Simulation summary

When rhombohedral RbPbCl3 (space group R-3, rhombohedral) (+1.6% (11-20) biaxial strain, out-of-plane dimension fixed) is calculated with HSE06 hybrid DFT, the computed electronic band gap is 4.70 eV. We ran optB86b-vdW on tetragonal MgTe (space group I-4m2, tetragonal) (lattice fixed to that of MnTe) and found that its computed electronic band gap is 2.50 eV. Measurements on unstrained MgTe (phase not stated) find a band gap of 3.6 eV.